Computed values

BaIn₂Al₂ (101) surface [I4/mmm]
functional: r2SCAN meta-GGA
surface energy: 0.75 J/m2

BeAl₂S₄ [I4̄]
functional: HSE06 hybrid DFT
theoretical least direct gap: 3.96 eV

PbZrO₄ [P2/c]
functional: PBE0
volume: 13.0 Å³/atom

Nb₃C₂ [R3̄m]
functional: r2SCAN meta-GGA
energy of formation: -0.64 eV/atom

Sc₄In₂O [I4/mmm]
functional: r2SCAN meta-GGA
remark: without scattering by electrons; metallic, and in good metals electrons carry most of the heat; the lattice part leaves out scattering by electrons, so may be too high
lattice thermal conductivity along a at 300 K by the Boltzmann equation in r2SCAN: 8.47 W/(m K)
lattice thermal conductivity along b at 300 K by the Boltzmann equation in r2SCAN: 8.47 W/(m K)
lattice thermal conductivity along c at 300 K by the Boltzmann equation in r2SCAN: 1.99 W/(m K)
mean lattice thermal conductivity with one isotope of each element at 300 K by the Boltzmann equation in r2SCAN: 6.32 W/(m K)
lattice thermal conductivity in its best direction at 300 K by the Boltzmann equation in r2SCAN: 8.47 W/(m K)

scheelite-type strontium molybdate
functional: G₀W₀@r²SCAN (with r²SCAN's spin-orbit coupling added)
theoretical least direct gap by G0W0 with spin-orbit coupling: 6.23 eV
theoretical excess of the least direct gap over the band gap by G0W0 with spin-orbit coupling: 0.00 eV

InGa₂S₄ [Fd3̄m]
functional: r2SCAN meta-GGA
energy of formation: -0.59 eV/atom

AgMg₂AlS₄ [I4̄2m]
functional: AMSET without the carriers' screening of phonons (r²SCAN's bands fitted to HSE06's, with spin-orbit coupling)
mobility of electrons at 600 K by AMSET: 53 cm²/(V s)
peak power factor with electrons at 600 K by AMSET: 3.3 μW/(cm K²)
Seebeck coefficient with 10¹⁹ electrons per cm³ at 600 K by AMSET: -214 μV/K
peak figure of merit with electrons at 600 K for an assumed lattice: 0.17
mobility of electrons at 600 K by AMSET along the second-best axis: 53 cm²/(V s)
rate at which polar phonons scatter electrons in the pure crystal at 600 K: 111.6 per ps